First-principles data

Calculations on Pb incorporated on the W sublattice (PbW) in 2H-tungsten diselenide with r2SCAN+rVV10 yield a r_min(Pb–Se), charge state q = +1 of 2.70 Å, a magnitude of the Pb displacement from its lattice site for defect charge +1 of 0.11 Å, a r_min(Pb–Se), charge state q = -1 of 2.68 Å, a magnitude of the Pb displacement from its lattice site for defect charge -1 of 0.18 Å, a r_min(Pb–Se), charge state q = -2 of 2.70 Å and a magnitude of the Pb displacement from its lattice site for defect charge -2 of 0.23 Å.